| crystal | space group | system | method | remark | D(E) averaged from about 0.4 eV below to about 0.4 eV above E_F [states/eV per atom] |
|---|---|---|---|---|---|
| rhombohedral Pd₃Ni₃In₁₄ | #160 | Pb at the In position (Pb_{In}) (next to 4 In and 3 Ni), 1 in 28 | PBEsol | doubtful: the k-mesh, or the interpolation on it, may be too coarse | 0.245 |